| compound | case | functional | remark | result |
|---|---|---|---|---|
| N(CH₃)₂ ligand loss from Al(N(CH₃)₂)Cl* to give AlCl* and N(CH₃)₂* on the Al-terminated (100) surface of NiAl | - | optB88-vdW//rev-vdW-DF2 | this method puts whole depositions too far uphill | energy of reaction with all species adsorbed separately -0.14 eV |
| the reaction CO2* → CO* + O* on Si-terminated tetragonal WSi2(112) precovered with 12.9 O per nm² | 1.24 nm² cell | RPBE//rev-vdW-DF2 | not checked against measurements; the surface itself rearranges; the layer rearranges into a higher form than its reference, and a lower one may exist; may include a further rebuilding of the surface | energy of reaction with all species adsorbed separately -0.50 eV |
| Al₃O₃N with an amorphous structure | reaction Al-N + H2 → Al-H + H-N of one molecule with one Al-N bond, at one 1.85 Å bond picked as typical, with the attacked Al bonded to 2 O and 2 N, and the leaving N to 4 Al at angles of 85°, 107° and 125° to the bond | rev-vdW-DF2 on r²SCAN+rVV10 geometries | the same calculation in r2SCAN+rVV10 missed its lab check on reaction energies; a learned potential made the glass; other bonds change too; the search is unsure in glasses with a metal; the attacked bond doesn't fully break | energy change on reaction, starting from the free gas and the gas-free glass (negative when favoured) 1.97 eV |
| the reaction SiBr3CH3* → SiBr2CH3* + Br* on Si-terminated Mo5Si3(110) | - | rev-vdW-DF2 | not checked against measurements; an adsorbed state has a lower form, perhaps behind a barrier | energy of reaction with all species adsorbed separately -1.65 eV |
| 4H-SiC(11-20) with all other surface sites terminated by H | reaction F* + H* → HF(g) (recombinative desorption) at two bonded surface atoms (Si-F and C-H), 1.07 nm² cell | rev-vdW-DF2//r²SCAN+rVV10 | not checked against measurements | reaction energy to the separated products 4.25 eV; reaction energy to the bound products, pre-desorption 3.64 eV; desorption energy of the gas-phase product 0.60 eV |
| reaction Cu(hfac)(cod)* + O* → Cu(hfac)* + cyclo[CH(O)CH2CH2CHCHCH2CH2CH]* on Cu(111) | cod: 1,5-cyclooctadiene, hfac: hexafluoroacetylacetonate | r²SCAN+rVV10//rev-vdW-DF2 | this method puts whole depositions too far uphill | energy of reaction with all species adsorbed separately 0.14 eV |
| SiH₃CH₃* → SiH₂CH₃* + H* step on CsCl-type RuSi(110) with Ru/Si termination and a PF₃ precoverage of 3.1 nm⁻² | 0.97 nm² cell | r²SCAN+rVV10//rev-vdW-DF2 | not checked against measurements; it may split as it lands | energy of reaction with all species adsorbed separately -0.20 eV |
| dissociative loss of F from Al(N(CH₃)₂)2F* to Al(N(CH₃)₂)2* + F* on Al-terminated ZrAl₃(110) of D0₂₃ type | - | r²SCAN+rVV10//rev-vdW-DF2 | this method puts whole depositions too far uphill | energy of reaction with all species adsorbed separately 0.39 eV |
| reaction H2* + Cl* → HCl* + H* on Si-terminated MnP-type RhSi(011) (axes b < a < c) precovered with 8.8 Cl per nm² | 1.58 nm² cell | r²SCAN+rVV10//rev-vdW-DF2 | not checked against measurements | energy of reaction with all species adsorbed separately -0.03 eV |
| AlN with an amorphous structure | reaction Al-N + CH3OH → Al-OCH3 + H-N of one molecule with one Al-N bond, at one 1.83 Å bond picked for a low product, with the attacked Al bonded to 4 N, and the leaving N to 3 Al at angles of 116° and 136° to the bond | r²SCAN+rVV10 | this method missed its lab check on reaction energies; a learned potential made the glass; other bonds change too; the search is unsure in glasses with a metal; the molecule falls apart with no barrier | energy change on reaction, starting from the free gas and the gas-free glass (negative when favoured) 1.03 eV |
| reaction Ti(N(CH3)2)2Cl2* + SiI3* → Ti(N(CH3)2)2Cl* + SiClI3* on Si/Ti-terminated Ti5Si3(0001) | - | optB88-vdW//rev-vdW-DF2 | this method puts whole depositions too far uphill; the program warned about an electronic state; an adsorbed state has a lower form, perhaps behind a barrier; a pose with a barely broken bond is lower | energy of reaction with all species adsorbed separately 2.07 eV |
| the reaction Ru(tmm)(CO)3* → Ru(CO)3* + tmm* on Al/Ru-terminated RuAl(110) | tmm: trimethylenemethane | rev-vdW-DF2 | this method puts whole depositions too far uphill; a pose with a barely broken bond is lower | energy of reaction with all species adsorbed separately -1.09 eV |